DFT results

When Ti4HfSiN2 (P-6m2) is calculated with SevenNet-0 (machine-learned potential), the bulk modulus B is 139 GPa.